{"formula": "zirconium(IV) sulfide", "case": "sheet", "xc": "PBEsol", "calculated E_gap [eV]": 1.02}
{"formula": "TaMo6", "sg": "Fmmm", "xc": "HISS", "calculated E_gap [eV]": 0.00}